Computed values

crystal & symmetry & case & method & remark & result & experiment \\
\hline
Mo2Nb2Zr & Cmcm & - & PBEsol & - & density of states within about 0.2 eV of the Fermi level 1.102 states/eV per atom; shear modulus (Hill average) 45.19 GPa; Young's modulus (Hill average) 125.3 GPa; Poisson's ratio (Hill average) 0.387; longitudinal speed of sound in a polycrystal 5.201 km/s; transverse speed of sound in a polycrystal 2.235 km/s & - \\
Ba4Zn2As2BiSb & Pm & - & N12 & doubtful: it includes the strain energy of another functional's geometry & energy of mixing from Ba2ZnAsSb and Ba2ZnAsBi in the P21/m structure 1.218 meV/atom & - \\
ScAu2AgGa2 & P-3m1 & (11-20) surface, 8.9 Å film & PBEsol & - & work function 4.46 eV & - \\
PbSn3ZnNi2 & Cm & - & HSE06 & - & density of states within about 0.4 eV of the Fermi level 0.316 states/eV per atom; energy of mixing from Ni2ZnSn4 and Ni2ZnPb4 in the R-3m structure 10.46 meV/atom & - \\
TiSn2O4 & P4_2/mbc & Ir_Sn, 1 of 8 replaced & MS-B86bl & - & net spin moment of the cell 0.999 μB; largest spin moment on one atom 0.697 μB & - \\
Cr2Ti3N5(001) surface & Immm & 7.3-Å-thick slab & PBEsol & - & surface energy 2.80 J/m2 & - \\
In2K3Br5 & I4/mmm & - & PET-OMat-S (machine-learned potential) & - & volume 37.6 Å³/atom & - \\
Sn3GeS2Se6 & P3m1 & V_Se^{×} (site 6 of 6), 36-atom host supercell, chemical potentials taken from the elemental phases & r2SCAN+rVV10 & doubtful: it includes the strain energy of another functional's geometry & formation energy 0.48 eV & - \\
Cd5S3Te2 & Cm & - & HSE06 & - & theoretical widest gap near the Fermi level 0.701 eV; theoretical gap between filled and empty levels 0.701 eV & CdS0.6Te0.4 (alloy): optical gap 1.54 eV (film, direct allowed transition, Tauc plot) \\
AlInZn3Se6 & R3 & - & r2SCAN & - & lattice constant a 6.940 Å; lattice constant c 19.62 Å & - \\
CaCo2BP & I4mm & Fe substituting for Co, 1 in 10 & r2SCAN & - & substitution energy 0.41 eV & - \\
IrSbS & Pca21 & (100) surface, 6.0 Å film & HISS & - & electron affinity 4.31 eV & - \\
Al2MgSe4 & I-42m & - & PBE0 & - & theoretical widest gap near the Fermi level 3.748 eV; theoretical gap between filled and empty levels 3.748 eV & - \\
Ir9Nb2Hf & P-3m1 & - & r2SCAN & - & volume 15.0 Å³/atom & - \\
AuAsTe(001) surface & C2/m & 19.7-Å-thick slab & LDA & - & work function 4.40 eV & - \\
LaIrSn3 & I4mm & (100) surface, 11.9 Å film & optB88-vdW & - & work function 4.09 eV & - \\
PtCo3Rh & - & (11-20) film, ~8 Å thick & PBEsol & - & lattice constant a 4.526 Å; lattice constant b 10.50 Å; mean distance to the nearest neighbour 2.401 Å; height between the outermost atoms 6.751 Å & - \\
PbFCl-type calcium hydride chloride & - & - & DD-r2SCANH & - & theoretical widest gap near the Fermi level 6.230 eV; theoretical gap between filled and empty levels 6.230 eV & - \\
CsF2(001) surface & I4/mmm & 7.1-Å-thick slab & r2SCAN & - & mean distance to the nearest neighbour 2.289 Å; distance between the film's outermost nuclei 5.852 Å; shortest distance between two atoms 1.980 Å & - \\
Ca6Ba(11-20) surface & R-3 & 8.2-Å-thick slab & r2SCAN & - & work function 2.69 eV & - \\
brownmillerite C2A & - & - & GW (G0W0 from r2SCAN) & - & theoretical widest gap near the Fermi level 5.771 eV; theoretical gap between filled and empty levels 5.771 eV & - \\
ZrS2I2 & - & sheet & HLE17 & - & electron affinity 5.95 eV & - \\
VNa2KO4 & I-42m & Cs_Na, 1 of 8 replaced & CAM-B3LYP & - & theoretical widest gap near the Fermi level 8.717 eV; theoretical gap between filled and empty levels 8.717 eV & - \\
Sb2Se2Te & R-3m & Pt_Sb, 1 of 26 replaced & MS-B86bl & doubtful: it includes the strain energy of another functional's geometry & substitution energy 0.57 eV & - \\
SnLa(001) surface & Cmcm & 8.8-Å-thick slab & TM & doubtful: it includes the strain energy of another functional's geometry & surface energy 1.02 J/m2 & - \\
In4PdSr & Cmcm & - & PET-OMat-S (machine-learned potential) & - & bulk modulus 49 GPa & - \\
rocksalt zirconium(III) nitride & Fm-3m & Rh_Zr, 1 of 16 replaced & HSE06 & - & density of states within about 0.4 eV of the Fermi level 0.244 states/eV per atom & - \\
ThBa2S6(100) surface & P4_2/nmc & 5.5-Å-thick slab & PET-OMat-S (machine-learned potential) & - & surface energy 0.36 J/m2 & - \\
GaSrSiH & P3m1 & Ge_Ga, 1 of 9 replaced & HSE06 & doubtful: it includes the strain energy of another functional's geometry & substitution energy 1.25 eV & - \\
wurtzite magnesium monosulfide(11-20) surface & P6_3mc & 6.0-Å-thick slab & HSE06 & - & surface energy 0.61 J/m2 & - \\
Ge7Si9 & Cm & As_Si (site 9 of 9), 1 of 27 replaced & LDA & - & theoretical gap between filled and empty levels 0.000 eV & - \\
SnZnAg2S3Te & P1 & Se_S (site 2 of 2), 1 of 15 replaced & r2SCAN+rVV10 & - & substitution energy 0.24 eV & - \\